Computed values

Task: estimate the r²SCAN result for orthorhombic TaMo3 (Immm) (uniaxial [001] strain of +1%).
Answer: largest Ta–ligand distance in the first coordination shell 2.806 angstrom and ⟨ε⊥⟩ -0.313 %

Task: estimate the WC result for AgHgSI (Pmma) (+2.4% biaxial strain in the (001) plane, other dimensions held).
Answer: orientationally averaged effective hole mass (harmonic average) 1.468 m₀

Task: estimate the GGA-PBEsol result for Zn2Sn2P3Sb (C2) (remark: doubtful: the gap is so narrow that the bands may be inverted).
Answer: orientationally averaged effective hole mass (harmonic average) 0.077 m₀

Q: What does GW (G₀W₀@r²SCAN) give for Ba2SrP2O8 (R-3m)?
A: The calculated band-gap energy is 8.04 eV.